Calculated properties

Ti6CuTeSe (P-6, hexagonal); rMS-RPBEl; calculated band gap Eg: 0.00 eV
europium hydride chloride (P4/nmm, tetragonal), +0.5% uniaxial strain along [110]; DFT (r2SCAN); calculated band gap Eg: 0.50 eV